Calculated properties

DFT (PBEsol) run on NbSi3C4 in P3m1, no. 156, (11-20)-oriented surface, 4.7 Å film finished: DOS within ~0.2 eV of E_F = 0.244 states/eV per atom